DFT results

| Formula | Space group | Functional | Result |
|---|---|---|---|
| Cs2MgGeBr6 | Fm-3m | r2SCAN+rVV10 | mean electron mass 0.34 electron masses |
| TaTe2Br6 | P-1 | r2SCAN+rVV10 | elastic constant (C45) -1.7 GPa; elastic constant (C46) 0.0 GPa; elastic constant (C56) 1.2 GPa |
| Y4NiSeS2 | P2/m | r2SCAN meta-GGA | reflectance (450 nm) 29 %; reflectance (550 nm) 31 %; reflectance (633 nm) 35 %; reflectance (650 nm) 35 % |
| RuSbAs | P21/c | r2SCAN meta-GGA | quadrupole coupling size (Sb) 369 MHz; highest NQR line (Sb) 104 MHz; field gradient Vzz (As) -16.2 ×10²¹ V/m²; field gradient's asymmetry (As) 0.60; quadrupole coupling size (As) 122 MHz; highest NQR line (As) 64.5 MHz |
| ZrMn3Pt12 | P4/mmm | r2SCAN meta-GGA | sizes of spin moments (with spin-orbit coupling, Mn) 4.08 μB; net spin moment (with spin-orbit coupling) 13.68 μB per formula unit |
| NaNiInCl6 | P-31c | r2SCAN+U | energy of formation -1.43 eV per atom |
| La6OsI10 | P-1 | r2SCAN+rVV10 | mean Bader charge (La) 1.57 e; mean Bader charge (Os) -2.57 e; mean Bader charge (I) -0.69 e |
| RhPtIn4 | P4/mmm | r2SCAN meta-GGA | energy of formation -0.50 eV per atom |